With r2SCAN+rVV10//rev-vdW-DF2, we obtain for the net deposition reaction Ti(C6H6)2 (g) + 4 SiHCl3 (g) -> TiSi2 (s) + 2 C6H6 (g) + 2 SiCl4 (g) + 4 HCl (g) (remark: this method missed its lab check, putting depositions too far uphill) a ZPE-uncorrected reaction energy (electronic energies only) of 1.69 eV, a reaction free energy at 200 °C with each gas at 1 bar of -0.02 eV, a reaction free energy at 300 °C with each gas at 1 bar of -0.37 eV and a reaction free energy at 400 °C with each gas at 1 bar of -0.71 eV.
With optB88-vdW//r2SCAN+rVV10, we obtain for a full inhibitor layer of acetone (bound by acetone → C3H5O* + ½ H2) on bare Cu(111) surface (surface cell area 1.48 nm², 4.7 molecules nm⁻²) (remark: r2SCAN+rVV10 missed its lab check on layers' densities and losses; the full layer is unfavourable at 200 °C and 100 Pa) a mean per-molecule reaction energy (ΔE) of 0.03 eV and a reaction energy for refilling the vacancy left by the most weakly bound molecule of 0.06 eV.
Calculations on wurtzite GaN with Y on 16.7% of the cation sites ((0001) film at -1% biaxial strain, one quasi-random Ga40Y8N48 cell, lowest unconstrained path found for polarization reversal in 48 formula units) with r²SCAN (remark: not checked against measurements) yield a polarization reversal barrier of 91.8 meV per formula unit.
Calculations on wurtzite AlN co-doped with Ca (8.33% of cation sites) and Zr (8.33% of cation sites) ((0001)-oriented film at -2% biaxial strain, single Al40Ca4Zr4N48 special quasirandom structure) with HSE06 on r2SCAN+rVV10 geometries (remark: this method missed its lab check) yield a calculated bandgap (counting any defect levels) of 3.4 eV.
Calculations on gaseous MgH(NEtMe) (name: (ethylmethylamido)hydridomagnesium) with ωB97M-V//ωB97X-D3(BJ) yield a Mg 3s character of the added electron's orbital in the geometry-optimised anion of 42 %, a H 1s character of the added electron's orbital in the geometry-optimised anion of 14 %, a proportion of the added electron's orbital lying outside the occupied shells of the free atoms at the optimized anion geometry of 40 % and a r_rms (added-electron orbital, anion at its optimized geometry) of 2.7 Å.
With scalar-relativistic Hartree-Fock, we obtain for a two-atom system of uncharged Cs and Ta in free space (ΔE = E_pair − ΣE_atom, lowest electronic state identified) (remark: not checked against measurements) a V(r = 0.4 Å) of 8536.1 eV, a V(r = 0.45 Å) of 5902.6 eV, a V(r = 0.5 Å) of 4221.2 eV, a V(r = 0.6 Å) of 2322.6 eV, a V(r = 0.7 Å) of 1339.4 eV and a V(r = 0.8 Å) of 801.8 eV.
With r2SCAN-D4//ωB97X-D3(BJ), we obtain for the gas-phase dissociative ionization e⁻ + GeCl3(OEt) → GeCl3⁺ + OEt + 2 e⁻ (remark: not checked against measurements; a structure keeps a stray imaginary mode) a 0 K thermochemical threshold energy of 11.95 eV.
With r²SCAN, we obtain for an O atom (bonded to 4 In; 2.60 Å from the defect) at an O vacancy holding one H (charge +1; as H on metal; the missing O was bonded to 4 In; nearest metals In at 1.9 Å, In at 2.3 Å, In at 2.3 Å, In at 2.4 Å and In at 3.8 Å) in amorphous 5:1:6 indium-gallium-zinc oxide (remark: such values missed their lab check; a learned potential made the glass) a nuclear quadrupole coupling constant C_Q of ¹⁷O of 2.85 MHz and a quadrupolar asymmetry of 0.67.
Calculations on substitutional Al on the Ru site in amorphous Ru80P20 (unweighted average over sites) with r²SCAN (remark: a learned potential made the glass) yield a QTAIM charge of Al of 2.03 e, a Bader atomic volume of Al of 5.4 Å3, a magnetic moment on Al of 0.0 μB and a nearest-neighbor distance of Al of 2.51 Å.
Calculations on dissociative ionization of gas-phase InH2(OH) by electron impact to give InH(OH)⁺ + H + 2e⁻ with r2SCAN-D4//ωB97X-D3(BJ) (remark: not checked against measurements) yield a 0 K thermochemical threshold energy of 10.02 eV.
Calculations on an In atom (bonded to 6 O at 2.13 to 2.46 Å) in low-density amorphous InGaZnO4 (5.53 g/cm³) (no defects, quench #1) with r²SCAN (remark: such values missed their lab check, which had only other elements; a learned potential made the glass) yield a QCC C_Q for In-115 of -169 MHz and a quadrupolar asymmetry of 0.62.
With HSE06 on r2SCAN+rVV10 geometries, we obtain for aluminum and tantalum co-doped HfO2, monoclinic P21/c polymorph, 12.5% and 12.5% of cation sites respectively (cell and ions relaxed to zero stress, single Hf24Al4Ta4O64 SQS cell) (remark: not checked against measurements) an energy relative to the polar orthorhombic Pca2_1 phase of -71.1 meV per formula unit.